HSE06 gives silicon incorporated on the hafnium sublattice in HZO (Pc, #7) (spin magnetic moments of 0 and 1 μB in charge states 0 and -1, respectively, metastable in charge state 0) (remark: from an extrapolated curve; such barriers missed their lab check, and real ones can be far lower) a classical electron trapping barrier from configuration-coordinate potential energy curves, defect charge 0 before capture of 0.21 eV and a non-radiative electron-capture barrier by Marcus theory, starting from charge state 0 of 0.16 eV.
PBEsol gives Pt at the Σ5 symmetric tilt grain boundary on the (310) plane with [001] tilt axis in fcc Rh (one impurity atom per 0.91 nm²) (remark: the same calculation in r2SCAN missed its lab check) an E_seg,min (from a bulk Rh substitutional site, negative if bound) of -0.19 eV.
r2SCAN+rVV10 predicts that a loss peak (mostly the antisymmetric deformation of CH3 bonded to Si) in the infrared difference spectrum (after less before, reacting groups only, field normal to the surface, 20 cm-1 line width) of the step O-SiMe3* + WF6 → O-WF5* + SiMe3F (earlier: SiMe3(NMe2) binds at O-H and loses NMe2 as HNMe2) on OH-terminated α-cristobalite SiO2(101) with 4.9 single Si-OH groups per nm² (1.6 nm² per periodic cell) (remark: not checked against measurements; the product may have lower forms) has an IR intensity loss per cell (equivalent single line of the same peak height) of 7.5 km/mol.
rev-vdW-DF2 predicts that Zr in place of one Co atom 2.1 Å below the Al/Co-terminated CoAl(110) surface (remark: this method missed its lab check on pure metals) has a substitution energy ΔE_sub (Zr source: solid Zr, Co sink: bulk ferromagnetic Co) of 1.16 eV and a segregation energy E_seg with respect to the same type of site at a depth of 4.1 Å (negative if this site is favoured) of -1.60 eV.
LAK on r2SCAN geometries gives a Ga atom (bonded to 4 O; 2.50 Å from the defect) at interstitial H (charge -1; as H on metal; nearest metals Zn at 1.7 Å, Zn at 1.7 Å, Ga at 2.5 Å, Ga at 3.1 Å and Ga at 3.3 Å) in amorphous Ga-Zn oxide (Ga:Zn = 2:1) (remark: such values missed their lab check; a learned potential made the glass; usually not the lowest form at this charge; includes a lasting rearrangement of the glass) a NQCC C_Q for Ga-71 of -12.6 MHz.
PBEsol on r2SCAN geometries predicts that an added tungsten atom in amorphous SiOₓ at x = 1.5 (charge: +1, configurational average over supercells) (remark: not checked against measurements; the glass is a bond-switching model) has an effective migration barrier over 10 Å, measured from the lowest site of 2.95 eV.
HSE06 gives manganese at an interstitial site in zinc-blende SiGe (an ordered alloy, charge +2, spin 5/2, about Td symmetry, nucleus: Si with 4 Ge at 2.40 Å, 6.07 Å from the atom with the most spin, mean of 12 alike) (remark: the isotropic part lacks core polarization) a ²⁹Si HFC Axx (principal value of smallest magnitude) of -0.17 MHz, a ²⁹Si principal hyperfine coupling constant (intermediate in magnitude) of -0.18 MHz and a ²⁹Si A-tensor eigenvalue of greatest magnitude of -0.66 MHz.
r2SCAN+rVV10//rev-vdW-DF2 gives the dissociation of adsorbed AlH3(N(CH3)3) into adsorbed AlH3 and adsorbed N(CH3)3 on Mo(110) with 14.3 Al nm⁻² preadsorbed (slab cell with a surface area of 1.12 nm²) (remark: the same calculation in rev-vdW-DF2 missed its lab check on clean surfaces' barriers) an intrinsic activation energy of the surface step, from the adsorbed reactant of 0.92 eV and a transition-state energy relative to the gas-phase reactant of -1.22 eV.
rev-vdW-DF2 gives the MoF2* + H* → MoF* + HF* step on the (110) facet of tetragonal-phase MoSi2 with Mo/Si termination (remark: this method puts whole depositions too far uphill) a reaction energy with each species adsorbed separately of 1.23 eV.
transition-state theory on HSE06-D3(BJ)//r2SCAN+rVV10 gives the reaction Be (adatom) + Ga (top layer) → Be (top layer) + Ga (adatom) (an adatom's exchange into the top layer) on clean GaP(110) (1.25 nm² cell) (remark: not checked against measurements) a log10 of the rate constant in s⁻¹ at 400 °C of 9.6, a log10 of the rate constant in s⁻¹ at 550 °C of 10.2 and a log10 of the rate constant in s⁻¹ at 700 °C of 10.6.
r2SCAN on HSE06 geometries gives the zirconium–zirconium complex (Zr_Hf–Zr_Hf) in monoclinic hafnium oxide (charge -1, spin 1/2, about C1 symmetry, nucleus: Zr with 7 O at 2.09 to 2.30 Å, part of the defect and with the most spin) (remark: hardly checked against measurements for such a metal; the orbital term is left out, and may be large; the isotropic part lacks core polarization; in a test radical the isotropic part was over 25% off the all-electron value) a ⁹¹Zr dipolar hyperfine term T (A∥ = a_iso + 2T) of -8.81 MHz.
r2SCAN-D4//ωB97X-D3(BJ) predicts that the gas-phase abstraction reaction of H atoms with Ti(CH3)Cl3 to give Ti(CH2)Cl3 and H2 (remark: the same calculation in ωB97M-V missed its lab check on transition metals' reaction enthalpies) has a ΔH_rxn at 298 K of -30.8 kJ/mol.